Computed values

| Compound | Space group | Method | Volume [Å³/atom] |
|---|---|---|---|
| gadolinium dioxycarbonate (Gd2O2(CO3)) | Pnma | DFT-r2SCAN | 12.7 |
| Ba3HgFe4(SO4)8 | P-3 | r²SCAN+U | 13.5 |
| K5Pd7Sc5Te19 | P3m1 | r²SCAN+rVV10 | 27.8 |
| ZnTh2N2 | I4/mmm | DFT-r2SCAN | 21.3 |